Simulation summary

When a surface Ta atom (bonded to 10 Ta, and to 2 C of the adsorbate; 0.1 Å above the adsorbate-free surface's top heavy atom) beside reacted GaMe3 (split into CH3Ga (on Ta) and 2 × CH3 (on Ta)) on clean Ta(110) surface (0.81 nm⁻² coverage) is calculated with RPBE ΔSCF on r2SCAN+rVV10 geometries (remark: its lab check passed, but had no case like this; other products may be lower), the BE(Ta 4f7/2) relative to the Fermi edge with single-line experimental calibration is 22.09 eV and the Ta 4f7/2 core-level shift with respect to the substrate line is 0.53 eV.